First-principles data

ScSeS (space group C2/m), neutral H interstitial, 36-atom cell, from the pure elements by PET-OMat-S+D3(BJ) (machine-learned potential) -> formation energy 0.66 eV